Calculations on Mn<sub>2</sub>Ni<sub>5</sub>Si in No. 55 with vdW-DF2 yield a net magnetization of 1.15 Bohr magnetons per atom.
Calculations on Fe<sub>2</sub>Mn<sub>5</sub>Ni<sub>3</sub> in No. 123 with WC yield a net magnetization of 1.93 Bohr magnetons per atom.
With mBEEF, we obtain for B<sub>2</sub>FeW<sub>2</sub> in No. 127 (+1% [001] uniaxial strain) a net magnetization of 0.40 Bohr magnetons per atom.
Calculations on GdPd<sub>2</sub>Rh<sub>3</sub> in No. 182 with PBE+U yield a net magnetization of 1.14 Bohr magnetons per atom.
Calculations on Co<sub>2</sub>NiSn in No. 123 (in the Pd<sub>2</sub>NiSn lattice) with DFT (r2SCAN) yield a net magnetization of 0.94 Bohr magnetons per atom.
Calculations on Se<sub>5</sub>Te<sub>3</sub>VZr<sub>3</sub> in No. 156 with r²SCAN+rVV10 yield a net magnetization of 0.10 Bohr magnetons per atom.
With hybrid DFT (HSE06), we obtain for CoFe<sub>3</sub>MnPt in No. 25 a net magnetization of 2.50 Bohr magnetons per atom.
With optB86b-vdW, we obtain for As<sub>2</sub>Ba<sub>2</sub>MnNNi in No. 1 (all spins aligned parallel) a net magnetization of 0.22 Bohr magnetons per atom.
Calculations on Al<sub>4</sub>CoPtRh<sub>2</sub> in No. 166 (+2% (0001) biaxial strain) with DFT (PBEsol) yield a net magnetization of 0.13 Bohr magnetons per atom.
With vdW-DF-cx, we obtain for Co<sub>3</sub>Pd<sub>4</sub>Sn<sub>2</sub> in No. 12 a net magnetization of 0.53 Bohr magnetons per atom.
With PBEsol+SOC, we obtain for Co<sub>7</sub>Pd<sub>2</sub> in No. 189 a net magnetization of 1.38 Bohr magnetons per atom.
With DFT (PBEsol), we obtain for MoO<sub>6</sub>V<sub>2</sub> in No. 162 a net magnetization of 0.41 Bohr magnetons per atom.
With HSE12s, we obtain for spinel Cr<sub>2</sub>CuTe<sub>4</sub> (all spins aligned parallel) a net magnetization of 0.80 Bohr magnetons per atom. In experiments on Cr2CuTe4 (spinel, Fd-3m), the saturation moment per atom is 0.704 μB (4 K).
With DFT (r2SCAN), we obtain for Fe<sub>3</sub>B (triiron boride) in No. 62 (-1% (010) biaxial strain) a net magnetization of 1.78 Bohr magnetons per atom.
With DFT (r2SCAN), we obtain for Ag<sub>3</sub>HfRhTi in No. 99 a net magnetization of 0.11 Bohr magnetons per atom.
Calculations on CoCl<sub>2</sub> (cobalt chloride) in No. 164 with DFT (LDA) yield a net magnetization of 1.00 Bohr magnetons per atom.
With DFT (LDA), we obtain for Fe<sub>3</sub>Ge<sub>2</sub> in No. 166 (↑↑↓) a net magnetization of 0.03 Bohr magnetons per atom. When Fe1.5Ge (alloy, Ni2In type, P63/mmc) is measured, the saturation moment per atom is 0.84 μB.
Calculations on WVS2Te2 in P-6m2 (spins alternating (10-10) planes) with rev-vdW-DF2 yield a net magnetization of 0.00 Bohr magnetons per atom.
Calculations on Bi<sub>3</sub>O<sub>9</sub>ScV<sub>2</sub> in No. 12 with HISS yield a net magnetization of 0.13 Bohr magnetons per atom.
With DFT (r2SCAN), we obtain for Co2Ti3O8 in C2/m a net magnetization of 0.46 Bohr magnetons per atom.
Calculations on Ba<sub>3</sub>NiO<sub>4</sub> in No. 167 with SOGGA11-X yield a net magnetization of 0.25 Bohr magnetons per atom.
Calculations on CrCoPt2 in P4/mmm with hybrid DFT (HSE06) yield a net magnetization of 1.50 Bohr magnetons per atom.
With BEEF-vdW, we obtain for CoW<sub>5</sub> in No. 65 (-0.75% [100] uniaxial strain) a net magnetization of 0.28 Bohr magnetons per atom.
With PBEsol+SOC, we obtain for cubic CsCrO2 in Fd-3m a net magnetization of 0.75 Bohr magnetons per atom.